Computed values

Task: estimate the PW6B95-D3(BJ)//ωB97X-D3(BJ) result for the gas-phase protolysis MoF5 + H2O2 → Mo(OOH)F4 + HF (remark: the same calculation in ωB97M-V missed its lab check on activation energies).
Answer: activation enthalpy at 298 K (from separated reactants, doublet path) -2.7 kJ/mol

Task: estimate the HSE06 (relaxed in HSE06) + transition-state theory with r2SCAN prefactors result for interstitial H in amorphous In-Ga-Zn oxide (In:Ga:Zn = 4:1:1) (174-atom sample no. 2) (remark: a learned potential made the glass; the activation energy is too high, to judge by measurements).
Answer: log10 of the defect's diffusivity in cm²/s (charge +1, at 100 °C) -17.7, log10 of the defect's diffusivity in cm²/s (charge +1, at 200 °C) -14.4, log10 of the defect's diffusivity in cm²/s (charge +1, at 300 °C) -12.2 and log10 of the defect's diffusivity in cm²/s (charge +1, at 400 °C) -10.6

Q: What does PBE0-D3(BJ)/SMD//B3LYP-D4 give for the cleavage of the Al–O bond by aqueous OH⁻ in the AlCl2(H2O)-OAl(OH)2(H2O) cluster model of Al2O3 (3 further explicit waters, etchant at 1 mol/L, hydrolysis) (remark: this method missed its lab check; the metal has fewer neighbors than in many solids, so may react far more easily than its film; the metal may hold too few waters; ωB97M-V's barriers on metals are below measured ones; forms with a further bridge, which can be much lower, were left out)?
A: The Gibbs energy barrier at 25 °C (largest rise from the reactants or any minimum reached first) is 16.0 kJ/mol and the log10 of the Eyring rate per bond in s⁻¹ (25 °C, 1 mol/L of etchant) is 10.0.

Q: What does rev-vdW-DF2 give for CH3CCH_ads → CH2CCH_ads + H_ads on aluminum-terminated NiAl(100) (remark: not checked against measurements)?
A: The reaction energy (each species adsorbed separately) is -0.24 eV.

Task: estimate the r2SCAN on HSE06 geometries result for Fe on Ga's site next to Zn on Ga's site in β-Ga2O3 (space group C2/m) (charge -1, spin 5/2, on the Ga site with 4 O at a mean 1.84 Å and the Ga site with 6 O at a mean 2.00 Å, about C1 symmetry, nucleus: O with 3 Ga at 1.86 to 2.08 Å and 1 Fe at 2.07 Å, 2.07 Å from the atom with the most spin).
Answer: quadrupole coupling eQVzz/h of ¹⁷O -2.72 MHz and net spin on the atom (in its Voronoi cell) 0.089 electrons

Q: What does binary-encounter-Bethe (BEB) theory on G0W0 levels//ωB97X-D3(BJ) give for gaseous GaH2(PH3) (name: dihydrido(phosphine)gallium) (remark: not checked against measurements)?
A: The electron energy at the peak of the ionization cross section is 60 eV.

Task: estimate the r2SCAN+rVV10 result for orthorhombic antipolar HfO2 (space group No. 61, Pbca) containing gadolinium on 6.25% of its cation sites and charge-balancing oxygen vacancies on 1.56% of its O sites (clamped to the polar phase's (001) plane at +1% biaxial strain, in its own lowest orientation, one quasi-random Hf30Gd2O63 cell).
Answer: volume per cation site 33.68 Å³ and mean in-plane stress (positive if tensile) 3.1 GPa

Task: estimate the PBEsol on HSE06 geometries result for Mg on Al's site next to Zr on Al's site in wurtzite AlN (space group P63mc) (charge -1, spin 1/2, about Cs symmetry, nucleus: Zr with 5 N at 1.99 to 2.73 Å, part of the defect and with the most spin) (remark: not checked against measurements).
Answer: quadrupole coupling eQVzz/h of ⁹¹Zr -26.7 MHz